ωB97M-V//ωB97X-D3(BJ) predicts that the gas-phase ligand exchange Ga(C2H5)3 + Si2H6 → GaH(C2H5)2 + CH3CH2SiH2SiH3 has a κ_Eckart (highest TS, 100 °C) of 1.1, a κ_Eckart (highest TS, 200 °C) of 1, a κ_Eckart (highest TS, 300 °C) of 1 and a κ_Eckart (highest TS, 400 °C) of 1.

r²SCAN+rVV10//rev-vdW-DF2 predicts that conversion of surface-bound cyclo[C(C(CH)(CH3))CHCHC(CH3)(O)CHCH] to cyclo[C(C(CH)(CH3))CCHC(CH3)(O)CHCH] by O adatoms, with OH* as co-product, on Ru(10-11) (remark: the same calculation in rev-vdW-DF2 missed its lab check) has a ΔE‡ from the separately adsorbed reactants of 1.63 eV.

r²SCAN predicts that polar orthorhombic (Pca21) HfO2 with Sr on 6.25% of the cation sites and compensating vacancies on 3.12% of the O sites, with the dopants filling adjacent cation planes in turn, normal to the polar phase's c axis (stress-free, Hf30Sr2O62 cell, single domain, axis 1 the long one and 3 along the polarization as counted from fluorite) (remark: not checked against measurements) has an elastic stiffness constant C11 of 361 GPa, an elastic stiffness constant C22 of 355 GPa, an elastic stiffness constant C33 of 377 GPa, an elastic stiffness constant C23 of 118 GPa, an elastic stiffness constant C13 of 111 GPa and an elastic stiffness constant C12 of 135 GPa.

HSE06 on r²SCAN geometries gives an O atom (bonded to 3 Ga; 3.61 Å from the defect) at interstitial H (charge -1; as a hydroxyl; nearest metals Ga at 2.5 Å, Ga at 2.6 Å, Ga at 2.6 Å, Ga at 2.7 Å and Ga at 3.0 Å) in amorphous Ga2O3 (a-Ga2O3) (remark: such values missed their lab check; a learned potential made the glass; metals trap two of the electrons, and in HSE06 such forms are almost never as stable as charge +1) a ¹⁷O quadrupole coupling constant (C_Q) of 4.62 MHz.

PBEsol predicts that anatase-type TiO2 containing 2 interstitial H and 2 Ti-site Y for every 8 formula units (most stable configuration found, fully relaxed cell, P1 symmetry, ideal anatase axes with a ≤ b) (remark: the same calculation in PBEsol on the r2SCAN+rVV10 structure missed its lab check; the anatase cell is partly reconstructed) has a high-frequency dielectric constant along a of 6.03, a high-frequency dielectric constant along b of 5.22 and an optical dielectric constant along the c axis of 5.52.

HSE06-D3(BJ) on r²SCAN+rVV10 geometries gives a bilayer of α-In2Se3-type Ga2S3 (fourfold side down) midway between AbBcA BcCaB and AbBcA CaAbC stacking (sites lettered from the bottom, anions in capitals) (remark: not checked against measurements) an electrostatic potential of the top vacuum region relative to the bottom one of -3309.5 mV.

r²SCAN on HSE06 geometries predicts that Cu in an interstitial position (Cu(i)) in sapphire (aluminium oxide) (charge +2, spin 1/2, about Ci symmetry, nucleus: O with 4 Al at 1.91 to 2.07 Å and 1 Cu at 1.93 Å, 1.93 Å from the atom with the most spin, mean of 4 alike) has a ¹⁷O nuclear quadrupole coupling e²Qq/h of 2.40 MHz and an atomic spin population (Voronoi partitioning) of 0.088 electrons.

r²SCAN+rVV10 gives tetragonal HfO2 (P42/nmc) whose cation sites are 6.25% La and 6.25% Gd and whose O sites are 3.12% vacant for charge compensation (zero stress, one Hf28La2Gd2O62 special quasirandom structure (SQS)) (remark: not checked against measurements; the tetragonal cell is distorted, and is tetragonal only on average) a bulk modulus K (VRH) of 213 GPa and a VRH shear modulus of 76 GPa.

optB88-vdW//rev-vdW-DF2 predicts that O-precovered Mo(110) (11.4 O per nm²) with adsorbed Mo(C6H6)(CO)2 (surface cell area 1.75 nm²) (remark: the same calculation in rev-vdW-DF2 missed its lab check on clean surfaces; the layer rearranges into a higher form than its reference, and a lower one may exist; the layer has a lower arrangement that the search missed) has a formation energy relative to Mo(s), CH4(g), H2O(g) and H2(g) of 7.69 eV and a change in E_ads with respect to the pristine surface (positive = less strongly bound) of 1.84 eV.

transition-state theory on rev-vdW-DF2//r²SCAN+rVV10 predicts that HfCl4 adsorbed on a full inhibitor layer of trimethoxy(propyl)silane (bound by Si(nPr)(OMe)3 + H* → SiC5H13O2* + CH4O; 1.8 per nm²), less one molecule per cell, on TiN(111) ending in a complete oxygen layer at the would-be nitrogen sites, with every third O atom bonded to H (1.62 nm² supercell) (remark: not checked against measurements; with estimated vibrations) has an Arrhenius parameter E_a of molecular desorption at 250 °C of 1.37 eV, a log10 of the rate coefficient for molecular desorption in s⁻¹ at 150 °C of 2.3, a log10 of the rate coefficient for molecular desorption in s⁻¹ at 250 °C of 5.4 and a log10 of the rate coefficient for molecular desorption in s⁻¹ at 350 °C of 7.6.

CCSD(T)//ωB97X-D3(BJ) gives the gas-phase dissociative ionization e⁻ + (SiMeCl2)2 → CH3SiCl2SiCl2CH2 + H⁺ + 2 e⁻ (parent molecule: 1,1,2,2-tetrachloro-1,2-dimethyldisilane) (remark: not checked against measurements) a thermodynamic threshold energy at 0 K of 17.93 eV.

B2GP-PLYP-D3(BJ)//ωB97X-D3(BJ) predicts that the gas-phase dissociative electron attachment e⁻ + AlCl2(OtBu) → AlCl2 + OtBu⁻ (remark: not checked against measurements) has a thermodynamic threshold energy at 0 K of 3.17 eV.

DD-RSH-CAM gives Mo on Ti's site in tetragonal BaTiO3 [P4mm] (remark: the perfect host is probably unstable at 0 K) a luminescence band width at 300 K for capture of a hole by the defect with charge +1 of 0.79 eV.

optB88-vdW//rev-vdW-DF2 predicts that OH/IrSi(011), Si-terminated (axes b < a < c) (surface cell area 1.57 nm²) (remark: not checked against measurements; the surface itself rearranges; at best metastable in rev-vdW-DF2; may be far too high, as forms that rebuild the surface were set aside; the thin slab's top layer has slid) has a ΔE_f per adsorbate at 15.9 nm^-2 vs. H2O(g) and H2(g), mean of -0.54 eV.

BEEF-vdW on rev-vdW-DF2 geometries gives an ordered monolayer of the phosphonic acid C12H27O3P (R-PO(OH)2 → RPO3* + H2, R = dodecyl) on clean W(110) single-crystal surface (molecular coverage 3.54 nm⁻², 1 per periodic cell) (remark: not checked against measurements) an energy of reaction per attached molecule starting from the unfunctionalised substrate and the gas (negative if downhill) of -3.77 eV and a work function Φ of the uncoated substrate of 5.06 eV.

r²SCAN gives an extra Al atom in amorphous SiO2 with one OH group per six Si (in charge state +1, mean value across supercells) (remark: not checked against measurements; the glass is a bond-switching model; a lower path may be missing) a ΔE‡ for 10 Å migration from the lowest-energy site of 4.05 eV.

HSE06 on r²SCAN geometries predicts that an O atom (bonded to 4 In; to 3 In without the defect; 2.41 Å from the defect) at interstitial H (charge -1; as H on metal; nearest metals In at 1.9 Å, In at 2.2 Å, In at 2.6 Å, In at 3.2 Å and In at 3.3 Å) in In-Ga-Zn oxide (amorphous, 10:1:1 metal atomic ratio) (remark: such values missed their lab check; a learned potential made the glass; usually not the lowest form at this charge) has a ¹⁷O quadrupole coupling constant (C_Q) of 2.34 MHz.

r²SCAN+rVV10 gives the band of the antisymmetric deformation of CH3 bonded to Si (6 modes per cell) at the reacting site after the step O-H* + SiMe3(NMe2) → O-SiMe3* + HNMe2 on hydroxylated monoclinic HfO2(001), with 7.6 bridging OH per nm² (1.1 nm² cell) (remark: not checked against measurements; the product may have lower forms) an IR band intensity per simulation cell (electric field along the surface normal) of 7.7 km/mol.

r²SCAN-D4//ωB97X-D3(BJ) gives the gas-phase dissociative ionization e⁻ + MoO2(NMe2)2 → MoO2(NMe2) + NMe2⁺ + 2 e⁻ (remark: not checked against measurements; a ground state's spin is unsure; the ion is taken intact, though it has a lower isomer) a thermodynamic threshold energy at 0 K of 11.88 eV.

scalar-relativistic Hartree-Fock predicts that the Tc + Te system (two neutral atoms in free space) (lowest-energy electronic solution found, vs. two non-interacting atoms) (remark: not checked against measurements) has an interaction energy at a separation of 0.35 Å of 8639.0 eV, an interaction energy at a separation of 0.4 Å of 5948.8 eV, an interaction energy at a separation of 0.45 Å of 4288.7 eV, an interaction energy at a separation of 0.5 Å of 3193.2 eV, an interaction energy at a separation of 0.6 Å of 1837.2 eV and an interaction energy at a separation of 0.7 Å of 1062.2 eV.

PBEsol on HSE06 geometries gives the N self-interstitial (N(i)) in GaN (gallium mononitride) (charge +1, spin 1, about Cs symmetry, nucleus: N with 4 Ga at 1.90 to 1.96 Å, 2.85 Å from the atom with the most spin, mean of 2 alike) (remark: the sign means little, as η is near 1) an e²Qq/h (¹⁴N) of -0.47 MHz.

HSE06 gives Co in an interstitial position (Co(i)) in bixbyite indium sesquioxide [#206] (remark: a lower state may be missing; less sure for a partly filled d or f shell; the host's gap may be too narrow; this method missed its lab check) a (3+/2+) level relative to the valence band maximum of 0.58 eV and a (3+/2+) level's depth below the conduction band minimum of 2.02 eV.

B3LYP-D4/C-PCM predicts that the third transition state in the aqueous cleavage of the Si-H bond of Si(SiH3)(CH3)(OH)-H (a cluster model of silicon with carbon) by F⁻ (3 further explicit waters, etchant at 1 mol/L, associative path; at this point: H transfer) has a d(Si–H) for the bond to the leaving group of 3.404 Å and a magnitude of the imaginary frequency ν‡ of 983 cm⁻¹.

HSE06 on r²SCAN geometries gives a Ga atom (bonded to 4 O at 1.83 to 1.85 Å) in gallium zinc oxide (amorphous, 1 Ga per 1 Zn) (quenched, defect-free, sample ID 1) (remark: such values missed their lab check; a learned potential made the glass) a ⁷¹Ga quadrupolar coupling constant C_Q of -17.2 MHz.